First-principles data

| Formula | Space group | Case | Theory | Remark | A_iso(³³S) [MHz] | ³³S axial hyperfine coupling constant b (where A∥ = a + 2b) [MHz] |
|---|---|---|---|---|---|---|
| 4H-SiC | P6₃mc | S_C-Cᵢ associate, 4H polytype, charge +1, spin 1/2, on the hexagonal site of C, about C1 symmetry, nucleus: S with 4 Si at 2.14 to 2.20 Å, part of the defect, 2.68 Å from the atom with the most spin | PBEsol on HSE06 geometries | the isotropic part lacks core polarization | 25.3 | 1.85 |
| alpha-quartz SiO₂ | - | S_O-Fᵢ associate, charge 0, spin 1/2, about C1 symmetry, nucleus: S with 1 Si at 2.09 Å, part of the defect and with the most spin | DD-PBE0 on HSE06 geometries | the isotropic part lacks core polarization | 21.8 | 84.8 |
| diamond-cubic Ge | - | S_Ge-V_Ge associate, at the measured lattice, charge -1, spin 1/2, about Cs symmetry, nucleus: S with 3 Ge at 2.41 Å, part of the defect, 3.84 Å from the atom with the most spin | PBEsol on HSE06 geometries | probably depends on the cell's size; sensitive to the k-mesh; the isotropic part lacks core polarization | -0.12 | 0.55 |
| wurtzite AlN | P63mc | S on N's site next to a vacancy of N, charge +1, spin 1/2, about C1 symmetry, nucleus: S with 4 Al at 2.21 to 2.27 Å, part of the defect, 2.27 Å from the atom with the most spin | HSE06 | the isotropic part lacks core polarization | 2.04 | 0.11 |